DFT results

SiH(NMe2)3 adsorbed on bare Si(100), with buckled dimers (p(2×2)), coverage 0.85 per nm², reacted: split into SiC4H13N2 (on Si) and C2H6N (on Si), 1 Si-N bond opened by r²SCAN+rVV10 (remark: this method missed its lab check; other products may be lower) → reactive adsorption energy from the gas (negative if exothermic) -3.26 eV
CF2 adsorbed on α-quartz SiO2(0001) with 9.7 geminal silanols per nm², coverage 0.70 per nm², reacted: CHOF2 (with OH from the surface, on Si) by rev-vdW-DF2//r²SCAN+rVV10 (remark: the same calculation in r2SCAN+rVV10 missed its lab check; other products may be lower) → reactive adsorption energy from the gas (negative if exothermic) -1.23 eV